Crystal; Space group; Case; Theory; Remark; Result
gas-phase dissociative ionization e⁻ + 1-C4H8 → CH3CHCHCH2 + H⁺ + 2 e⁻; -; parent molecule: 1-butene; CCSD(T)//ωB97X-D3(BJ); -; minimum energy thermochemically required for the reaction at 0 K 17.17 eV
S(ads) on the Cu (110) facet; -; lowest-energy site at a coverage of 1.8 S/nm²; BEEF-vdW on rescaled rev-vdW-DF2 geometries; the same calculation in rev-vdW-DF2 missed its lab check on pure metals; S adsorption energy E_ads referenced to gas-phase H2S minus H2 (negative values are exothermic) -1.41 eV
wurtzite-structure AlN with 25% of its cation sites occupied by Er; -; σ = 0, Al36Er12N48 SQS (one configuration), homogeneous P reversal, wurtzite → h-BN-like → inverted wurtzite; DFT-PBEsol; not checked against measurements; "ferroelectric switching energy barrier 182.8 meV per formula unit; ΔE between final and initial polarization states, E_final − E_initial, with dopants kept on their original sites 8.7 meV per formula unit; P_s along c (ΔP/2) 112.6 μC/cm²"
bond scission of adsorbed CH2NH that gives CH2* and NH* on the Si-terminated (10-12) surface of TaSi2; -; -; optB88-vdW//rev-vdW-DF2; "not checked against measurements; the surface itself rearranges"; energy of reaction with all species adsorbed separately -1.00 eV
Sc-Nb co-doped m-HfO2 (P21/c), 12.5 cat% Sc and 12.5 cat% Nb; -; zero external stress, random alloy modelled by one Hf24Sc4Nb4O64 SQS; r²SCAN+rVV10; -; "average effective coordination number of O 3.4; mean bond length of oxygen atoms 2.113 Å"
the gas-phase dissociative ionization e⁻ + InH2(NH2) → InH(NH2)⁺ + H + 2 e⁻; -; -; B2GP-PLYP-D3(BJ)//ωB97X-D3(BJ); "not checked against measurements; a structure keeps a stray imaginary mode"; minimum energy thermochemically required for the reaction at 0 K 9.58 eV
the gas-phase dissociative ionization e⁻ + GeMe3(OSiMe3) → GeMe3 + OSiMe3⁺ (rearranged) + 2 e⁻; -; -; B2GP-PLYP-D3(BJ)//ωB97X-D3(BJ); not checked against measurements; minimum energy thermochemically required for the reaction at 0 K 10.81 eV
the aqueous cleavage of the Si-O bond of Si(OH)3-OPO(OH)2 (a cluster model of phosphosilicate glass) by HF2⁻; -; 3 further explicit waters, etchant at 1 mol/L, associative path; PBE0-D3(BJ)/SMD//B3LYP-D4; this method missed its lab check; "ΔG‡ at 25 °C (maximum rise in G from the reactants or any prior minimum) 35.9 kJ mol⁻¹; log10 of the per-bond transition state theory rate in s⁻¹ at 25 °C in 1 M etchant 6.5"
(0001) surface of ruthenium carrying 1.0 Cl per nm² on the terrace; -; etch step *RuOCl + *Cl → RuOCl2(g) (the Ru is an adatom, and takes Cl from the terrace), 1.01 nm² surface cell; transition-state theory on r²SCAN+rVV10; "not checked against measurements; a higher saddle may lie on the way; the products lie above the transition state"; "log10(k/s⁻¹) for barrier crossing at 25 °C -11.3; log10(k/s⁻¹) for barrier crossing at 250 °C -0.7; log10(k/s⁻¹) for barrier crossing at 600 °C 4.9"
cubic nickel monoaluminide; Pm-3m; [011]-oriented step edge on the aluminum-terminated (100) face, unreconstructed, one layer high, from the vicinal (5 -1 1) surface with terraces 10.1 Å wide, third lowest-energy edge termination in PBEsol at midway chemical potentials, whose least coordinated atom is Al with 4 neighbours, with 1 more Al atom per period than the crystal and its terraces would have, for the Al atom with 4 neighbours within 2.98 Å; DFT-PBEsol; -; "atomic shift from the bulk-truncated position perpendicular to the vicinal plane (positive toward the vacuum) -0.21 Å; mean bond strain with respect to the bulk crystal -4.2 %"
Fe adatom defect in free-standing monolayer WS2 (2H phase); -; -; dielectric-dependent range-separated hybrid r²SCAN; such values missed their lab check; "(+/0) defect level above the top of the valence band 1.74 eV; (+/0) defect level below the bottom of the conduction band 1.19 eV; vacuum-referenced (+1/0) charge transition level -4.69 eV"
4H-silicon carbide; -; (O_{i} + C_{Si}) complex, 4H polytype, charge 0, C1 symmetry, local vibrational mode: the 4th highest of 6, mostly of atoms other than the defect's O and C, in a phonon gap; DFT-r2SCAN; its lab check passed, but had no case like this; change in harmonic wavenumber when the defect's carbon-12 atom is replaced by carbon-13 -2.5 cm^-1
gas-phase ion-pair formation e⁻ + GeH(OMe)2 → Ge(OMe)2⁺ (rearranged) + H⁻ + e⁻; -; -; ωB97M-V//ωB97X-D3(BJ); not checked against measurements; minimum energy thermochemically required for the reaction at 0 K 9.13 eV
trigonal Pd2In3; P-3m1; -; DFT-HSE06; not checked against measurements; "(ρ₀λ)_a, constant mean free path 13.0 ×10⁻¹⁶ Ω m²; resistivity–mean free path product for transport along c, constant-λ approximation 19.0 ×10⁻¹⁶ Ω m²; product of bulk resistivity and electron mean free path, averaged over current directions, with constant mean free path 14.5 ×10⁻¹⁶ Ω m²"
a single Mo adatom at a close-packed step, with Co in every second site of its edge, of Mo(110); -; -; transition-state theory on RPBE with PBEsol's prefactor; "the same calculation in r2SCAN+rVV10 missed its lab check on barriers; the added element's arrangement is assumed"; "single-path rate of terrace migration by hopping at 25 °C 20 s⁻¹; single-path rate of terrace migration by hopping at 100 °C 3300 s⁻¹; single-path rate of terrace migration by hopping at 250 °C 1.1e+06 s⁻¹; single-path rate of terrace migration by hopping at 400 °C 2.8e+07 s⁻¹"
ZrF4 (bulk); C2/c; etch reaction ZrF4(s) + 2 CH4(g) → ZrF2(CH3)2(g) + 2 HF(g); ωB97M-V//r²SCAN+rVV10; only r2SCAN+rVV10 has a lab check's verdict; overall ΔE per removed atom 7.38 eV
CaF2-type PtGa2; -; Fuchs–Sondheimer p = 0, no grain-boundary scattering, averaged over orientations; RPBE + a Boltzmann size-effect model; "not checked against measurements; its bulk resistivity comes from a calculation that missed its lab check"; "resistivity of a 5 nm wide square wire at 295 K 29.9 μΩ·cm; resistivity of a 10 nm wide square wire at 295 K 21.5 μΩ·cm; resistivity of a 20 nm wide square wire at 295 K 17.4 μΩ·cm; resistivity of a 50 nm wide square wire at 295 K 15.1 μΩ·cm"
an isolated pair of neutral S and Ru atoms; -; lowest electronic state found, the interaction energy over the bare nuclei's repulsion; scalar-relativistic r²SCAN; not checked against measurements; "screening function φ(0.25 Å) 0.188; screening function φ(0.3 Å) 0.149; screening function φ(0.35 Å) 0.121; screening function φ(0.4 Å) 0.0974; screening function φ(0.45 Å) 0.0781; screening function φ(0.5 Å) 0.0636"
gas-phase dissociative electron attachment e⁻ + iPrNH2 → CH3CH(CH2)NH2⁻ + H; -; parent molecule: isopropylamine; B2GP-PLYP-D3(BJ)//ωB97X-D3(BJ); not checked against measurements; minimum energy thermochemically required for the reaction at 0 K 4.03 eV
substrate-free ZrO2 film with a thickness of 8 cation layers, cut parallel to the (111) plane of the polar Pca21 crystal; -; polar axis [001], coverage of 4 H2O per 46 Å² on each face, with 1 H⁺ per 46 Å² shifted from the positive face to the negative face; r²SCAN+rVV10; not checked against measurements; "cation layer 1–2 spacing (numbering from the +P face) 2.948 Å; cation layer 2–3 spacing (numbering from the +P face) 2.957 Å; cation layer 3–4 spacing (numbering from the +P face) 2.963 Å; cation layer 4–5 spacing (numbering from the +P face) 2.965 Å; cation layer 5–6 spacing (numbering from the +P face) 2.967 Å; cation layer 6–7 spacing (numbering from the +P face) 2.965 Å"
one H2 molecule on free-standing graphene with a divacancy whose 4 rim atoms are replaced by O; -; saddle-point configuration for penetration; r²SCAN+rVV10; -; "aperture widening (avg. in-plane shift of nearest atoms away from guest) 0.09 Å; maximum atomic displacement in the sheet 0.40 Å; energy cost of deforming the sheet 0.47 eV; magnetic moment from the integrated net spin density 0.00 μ_B"
2H-aluminum nitride; -; Pd_{Al}, ground-state structure at each charge state q; DD-r²SCAN; not checked against measurements; "minimum principal component of the elastic dipole tensor for q = 0 (positive = expansive) 9.4 eV; intermediate eigenvalue of the elastic dipole tensor in charge state 0 (positive for lattice expansion) 9.4 eV; largest eigenvalue of the defect force-dipole tensor at charge 0 (positive when the defect expands the lattice) 10.1 eV"
a-InGaZnO4; -; "O atom (bonded to 2 Ga and 1 Zn; 2.96 Å from the defect) at an O vacancy holding one H (charge -1; as H on metal; the missing O was bonded to 1 Ga and 2 Zn; nearest metals Zn at 1.9 Å, Ga at 2.0 Å, Zn at 2.1 Å, Ga at 2.6 Å and Zn at 2.9 Å)"; DFT-r2SCAN; "not checked against measurements; a learned potential made the glass; metals trap two of the electrons, and in HSE06 such forms are almost never as stable as charge +1; includes a lasting rearrangement of the glass; without the cell's charged background, about 0.2 eV higher per unit of positive charge; with the core hole its sign may differ"; "initial-state ΔBE(O 1s) vs. the O mean in the defect-free film 0.05 eV; initial-state O 1s core-level binding energy shift relative to the same atom in the defect-free structure 0.02 eV"
a-SiO2 (4.1 OH/nm²); -; "reaction O-H* + Ru(EtCp)2 → O-Ru(EtCp)* + EtCpH (Ru(EtCp)2 = bis(ethylcyclopentadienyl)ruthenium) at a full inhibitor layer of butyltrihydroxysilane (bound by Si(nBu)(OH)3 + H* → SiC4H11O2* + H2O; 2.8 per nm²), less one molecule per cell,, 1.45 nm² supercell"; r²SCAN+rVV10; "an unconfirmed saddle; one patch of a glass that a learned potential made; the slab has a lower form"; "Bader net atomic charge of the reacting O at the saddle point -1.46 e; Bader net atomic charge of the reacting H at the saddle point 0.45 e; Bader net atomic charge of the reacting Ru at the saddle point 0.78 e; Bader net atomic charge of the reacting C at the saddle point -0.20 e"